First-principles data

3-layer stack of BN in Ab Ca Ac stacking, atomic planes listed from the bottom, A/B/C for anions and a/b/c for cations | HSE06 on r2SCAN+rVV10 geometries (remark: not checked against measurements) | mean electrostatic potential at layer 2's atoms minus layer 1's (from the bottom) -89.5 mV | mean electrostatic potential at layer 3's atoms minus layer 2's (from the bottom) -22.0 mV
few-layer MoS2 (N = 3) in the AbA CaC AbA configuration, atomic planes listed from the bottom, A/B/C for anions and a/b/c for cations | r2SCAN+rVV10 (remark: not checked against measurements) | mean electrostatic potential at layer 2's atoms minus layer 1's (from the bottom) 61.1 mV | electron transfer upward from layer 1 to layer 2 -1.80 ×10¹² cm⁻² | mean electrostatic potential at layer 3's atoms minus layer 2's (from the bottom) -61.1 mV | electron transfer upward from layer 2 to layer 3 1.80 ×10¹² cm⁻²